{"compound": "In2PaCl6", "space_group": "P21/c, monoclinic", "method": "r2SCAN+rVV10", "me* along a [m₀]": 20, "electron mass parallel to the b-axis [m₀]": 28}